First-principles data

| crystal | case | theory | remark | electronic sublimation energy (no vibrational corrections) [kJ mol⁻¹] | latent heat of sublimation at 298 K, estimated by subtracting 2RT from the static energy [kJ mol⁻¹] | negative of the intermolecular contribution to the lattice energy (−U_inter) [kJ mol⁻¹] | conformational energy change from the in-crystal to the relaxed gas-phase geometry [kJ mol⁻¹] |
|---|---|---|---|---|---|---|---|
| solid Hf(C5H4tBu)2Cl2 | molecular crystal, space group P21, 2 formula units per primitive cell, hypothetical packing copied from the Ti analogue | rev-vdW-DF2 | this method missed its lab check on differences between like compounds; this functional's sublimation energies depend on the pseudopotentials | 142.1 | 137.1 | 146.3 | -4.2 |